Calculated properties

At the DFT (r2SCAN) level, Cu2SiTe4 (I-42m) shows a density of states within about 0.4 eV of the Fermi level of 0.603 states/eV per atom.

At the DFT-PBEsol level, CaHgI2 (No. 166) (remark: doubtful: it relaxed to a cell whose proportions differ from the given one's by over 8%) shows an elastic constant C13 of 3.99 GPa, an elastic constant C33 of 10.33 GPa, an elastic constant C44 of 3.68 GPa, a Poisson's ratio (Hill average) of 0.243, a longitudinal speed of sound in a polycrystal of 1.706 km/s and a transverse speed of sound in a polycrystal of 0.994 km/s.